First-principles data

Within SCAN, ordered SrTe0.25S0.75 (space group #221) is found to have a cell volume per atom of 30 Å^3/atom.